Calculated properties

With ωB97M-V/SMD//B3LYP-D4 with no outer waters, we obtain for the aqueous [Y(C3H2O4)2(H2O)5]⁻ ion (square antiprismatic, singlet, ligand bound by 3 carboxyl O; ligand, in any protonation state: malonate) an E_HOMO of -9.725 eV, an E_LUMO (possibly a diffuse state) of 0.593 eV, a continuum solvation free energy ΔG_solv of -473.6 kJ mol⁻¹ and an electric dipole moment μ (centre-of-mass origin) of 21.19 D.
Calculations on aqueous-phase [Pd(C2H8N2)2]2+ (square planar, singlet, ligand bound by 4 amine N; ligand, in any protonation state: ethylenediamine) with ωB97M-V/SMD//B3LYP-D4 with no outer waters yield an E_HOMO of -9.972 eV, an E_LUMO (possibly a diffuse state) of 0.531 eV, a continuum solvation free energy ΔG_solv of -788.3 kJ mol⁻¹ and an electric dipole moment μ (centre-of-mass origin) of 0.00 D.
With ωB97M-V/SMD//B3LYP-D4 with no outer waters, we obtain for the aqueous [Cd(C3H2O4)(OH)(H2O)3]⁻ ion (distorted trigonal bipyramidal, singlet, ligand bound by 1 carboxyl O; ligand, in any protonation state: malonate) an E_HOMO of -9.619 eV, an E_LUMO (possibly a diffuse state) of 0.554 eV, a continuum solvation free energy ΔG_solv of -318.0 kJ mol⁻¹ and an electric dipole moment μ (centre-of-mass origin) of 10.98 D.
Calculations on aqueous-phase [Zr(C3H4O3)(H2O)6]2+ (square antiprismatic, singlet, ligand bound by 1 alcohol O and 1 carboxyl O; ligand, in any protonation state: L-lactate) with ωB97M-V/SMD//B3LYP-D4 with no outer waters yield an E_HOMO of -10.052 eV, an E_LUMO (possibly a diffuse state) of 0.348 eV, a continuum solvation free energy ΔG_solv of -1034.4 kJ mol⁻¹ and an electric dipole moment μ (centre-of-mass origin) of 25.22 D.
With ωB97M-V/SMD//B3LYP-D4 with no outer waters, we obtain for aqueous [CeF4(OH)(H2O)2]⁻ (pentagonal bipyramidal, singlet) an E_HOMO of -10.763 eV, an E_LUMO (possibly a diffuse state) of -0.488 eV, a continuum solvation free energy ΔG_solv of -325.1 kJ mol⁻¹ and an electric dipole moment μ (centre-of-mass origin) of 4.48 D.
With ωB97M-V/SMD//B3LYP-D4 with no outer waters, we obtain for aqueous-phase [Ti(C2H3O2)(H2O)5]2+ (pentagonal bipyramidal, doublet, ligand bound by 2 carboxyl O; ligand, in any protonation state: acetate) an E_HOMO of -9.262 eV, an E_LUMO (possibly a diffuse state) of 0.294 eV, a continuum solvation free energy ΔG_solv of -913.5 kJ mol⁻¹ and an electric dipole moment μ (centre-of-mass origin) of 12.47 D.
With ωB97M-V/SMD//B3LYP-D4 with no outer waters, we obtain for aqueous-phase [Ga(C5H10NO2S)(H2O)4]2+ (octahedral, singlet, ligand bound by 1 amine N and 1 carboxyl O; ligand, in any protonation state: L-methioninate) an E_HOMO of -9.182 eV, an E_LUMO (possibly a diffuse state) of 0.261 eV, a continuum solvation free energy ΔG_solv of -1002.3 kJ mol⁻¹ and an electric dipole moment μ (centre-of-mass origin) of 26.16 D.